{"compound": "hydroxylated α-Al2O3(0001), with 15.3 bridging OH per nm²", "system": "Br atom (bonded to Sn; accepting an H bond from O; one of 4 alike) of intact adsorbed SnBr4, coverage 0.73 per nm²", "method": "r2SCAN on r2SCAN+rVV10 geometries", "remark": "a bond of the surface opens", "Bader charge of Br (ground state) [e]": -0.48, "range of the initial-state Br 3d5/2 shifts over the like atoms (highest less lowest) [eV]": 0.15}
{"compound": "TiSi₂", "space_group": "Fddd, no. 70", "system": "point defect Brᵢ, most stable site, Br takes a site of Si and pushes that atom out, Br next to 5 Ti and 10 Si, host Si displaced off the lattice sites", "method": "r²SCAN", "Bader charge of Br [e]": -0.73, "Bader volume of Br [Å³]": 19.1}
{"compound": "clean TiN(100) surface", "system": "Br atom (bonded to Ti of the surface) of reacted HBr (split into Br (on Ti) and H (on Ti)), coverage 0.86 per nm²", "method": "r2SCAN on r2SCAN+rVV10 geometries", "remark": "other products may be lower", "Bader charge of Br (ground state) [e]": -0.68, "Bader charge of Br (with the core hole, counting its charge) [e]": 0.00, "adsorbate's gain of Bader electrons with the core hole (which overstates the charge transfer)": 0.33}
{"compound": "bare (101) surface of anatase TiO₂", "system": "Br atom (bonded to Ti of the surface; accepting an H bond from O) of reacted HBr (split into Br (on Ti) and H (on O)), coverage 0.86 per nm²", "method": "r2SCAN on r2SCAN+rVV10 geometries", "remark": "other products may be lower", "Bader charge of Br (ground state) [e]": -0.57, "Bader charge of Br (with the core hole, counting its charge) [e]": 0.10, "adsorbate's gain of Bader electrons with the core hole (which overstates the charge transfer)": 0.33}
{"compound": "CuAl₂", "space_group": "I4/mcm, no. 140", "system": "point defect Brᵢ, most stable site, Br next to 4 Al and 4 Cu, host Al displaced off the lattice sites", "method": "r²SCAN", "Bader charge of Br [e]": -1.16, "Bader volume of Br [Å³]": 23.3}
{"compound": "gaseous germanium tetrabromide (GeBr4)", "system": "Br atom (bonded to Ge; one of 4 alike), isolated molecule", "method": "r2SCAN on r2SCAN+rVV10 geometries", "Bader charge of Br (ground state) [e]": -0.38, "Bader charge of Br (with the core hole, counting its charge) [e]": 0.22}
{"compound": "Mo(110), with half a layer of O in threefold hollows (2×1)", "system": "Br atom (bonded to Hf, and to 2 Mo of the surface; one of 2 alike) of intact adsorbed HfBr4, coverage 0.89 per nm²", "method": "r2SCAN on r2SCAN+rVV10 geometries", "remark": "partly dissociated, with a bond stretched by over 18%", "Bader charge of Br (ground state) [e]": -0.53, "Bader charge of Br (with the core hole, counting its charge) [e]": 0.01, "adsorbate's gain of Bader electrons with the core hole (which overstates the charge transfer)": 0.55, "range of the initial-state Br 3d5/2 shifts over the like atoms (highest less lowest) [eV]": 0.25}
{"compound": "bare Rh(111) slab", "system": "Br atom (bonded to 3 Rh of the surface; one of 2 alike) of reacted Br2 (split into 2 × Br (on Rh)), coverage 1.01 per nm²", "method": "r2SCAN on r2SCAN+rVV10 geometries", "remark": "other products may be lower", "Bader charge of Br (ground state) [e]": -0.27, "Bader charge of Br (with the core hole, counting its charge) [e]": 0.06, "adsorbate's gain of Bader electrons with the core hole (which overstates the charge transfer)": 0.69}
{"compound": "clean β-Si₃N₄(0001) surface", "system": "Br atom (bonded to Si of the surface) of reacted HBr (split into Br (on Si) and H (on N)), coverage 0.67 per nm²", "method": "r2SCAN on r2SCAN+rVV10 geometries", "remark": "the surface is metastable, as it has a lower form; other products may be lower", "Bader charge of Br (ground state) [e]": -0.69, "Bader charge of Br (with the core hole, counting its charge) [e]": 0.07, "adsorbate's gain of Bader electrons with the core hole (which overstates the charge transfer)": 0.25}
{"compound": "hydroxylated monoclinic HfO₂(-111) surface (2.3 terminal OH/nm², 2.3 bridging OH/nm²)", "system": "Br atom (bonded to Hf, and to Hf of the surface; one of 3 alike) of intact adsorbed HfBr4, coverage 0.76 per nm²", "method": "r2SCAN on r2SCAN+rVV10 geometries", "remark": "at best metastable, as a reacted form is lower; a bond of the surface opens", "Bader charge of Br (ground state) [e]": -0.64, "Bader charge of Br (with the core hole, counting its charge) [e]": 0.03, "adsorbate's gain of Bader electrons with the core hole (which overstates the charge transfer)": 0.21, "range of the initial-state Br 3d5/2 shifts over the like atoms (highest less lowest) [eV]": 0.28}
{"compound": "H-terminated Si(100)-(2×1) (one H per dimer atom)", "system": "Br atom (bonded to Si of the surface; one of 2 alike) of reacted Br2 (split into 2 × Br (on Si)), coverage 0.85 per nm²", "method": "r2SCAN on r2SCAN+rVV10 geometries", "remark": "other products may be lower", "Bader charge of Br (ground state) [e]": -0.68, "Bader charge of Br (with the core hole, counting its charge) [e]": 0.03, "adsorbate's gain of Bader electrons with the core hole (which overstates the charge transfer)": 0.26}
{"compound": "Ru(0001)-p(2×2)-O (θ = 1/4, hcp sites)", "system": "Br atom (in Br2Si; bonded to Si, and to Ru of the surface) of reacted SiBr4 (split into Br2Si (on O and Ru) and 2 × Br (on Ru)), coverage 0.99 per nm²", "method": "r2SCAN on r2SCAN+rVV10 geometries", "remark": "other products may be lower", "Bader charge of Br (ground state) [e]": -0.51, "Bader charge of Br (with the core hole, counting its charge) [e]": 0.01, "adsorbate's gain of Bader electrons with the core hole (which overstates the charge transfer)": 0.69}
{"compound": "gaseous bromine (Br2)", "system": "Br atom (bonded to Br; one of 2 alike), isolated molecule", "method": "r2SCAN on r2SCAN+rVV10 geometries", "Bader charge of Br (ground state) [e]": 0.00, "Bader charge of Br (with the core hole, counting its charge) [e]": 0.53}